Simulation summary

Nb$_{4}$InGeN$_{2}$ (P$\bar{6}$m2) | TPSS (remark: doubtful: it includes the strain energy of another functional's geometry) | formation enthalpy -0.69 eV atom⁻¹
Nb$_{8}$In (Fmmm) | HSE06 hybrid DFT | formation enthalpy 0.00 eV atom⁻¹
BaCe$_{2}$Se$_{3}$ (P$\bar{3}$m1) | r2SCAN meta-GGA (remark: doubtful) | formation enthalpy -2.16 eV atom⁻¹
CoCu$_{5}$Al$_{6}$ (C2/m) | r2SCAN meta-GGA | formation enthalpy -0.27 eV atom⁻¹
LaYRu2Co2B4 (C222) | HSE06 hybrid DFT | formation enthalpy -0.47 eV atom⁻¹
Sc$_{3}$PdN (I4/mcm) | DFT-LDA (remark: doubtful: it includes the strain energy of another functional's geometry) | formation enthalpy -1.30 eV atom⁻¹
MgCaZn$_{3}$O$_{5}$ (Imm2) | r2SCAN+D3(BJ) (remark: doubtful: it includes the strain energy of another functional's geometry) | formation enthalpy -2.13 eV atom⁻¹
ordered Al$_{0.25}$In$_{0.75}$P$_{0.5}$As$_{0.25}$Sb$_{0.25}$ (P1) | LAK (remark: doubtful: it includes the strain energy of another functional's geometry) | formation enthalpy -0.42 eV atom⁻¹